DFT results

Calculations on Ca4CuAuN2 (Amm2) with r²SCAN yield a Fermi-level density of states of 0.082 per eV per atom.
Calculations on ZnMg2Sc2 (I4/mmm) with r²SCAN yield a Sc-site V_zz of 0.66 ×10²¹ V/m², an electric field gradient asymmetry η at the scandium nucleus of 0.00, an absolute value of eQV_zz/h at the scandium nucleus of 3.53 MHz, a highest nuclear quadrupole resonance frequency of scandium of 0.757 MHz, a Mg-site V_zz of -0.08 ×10²¹ V/m² and an electric field gradient asymmetry η at the magnesium nucleus of 0.00.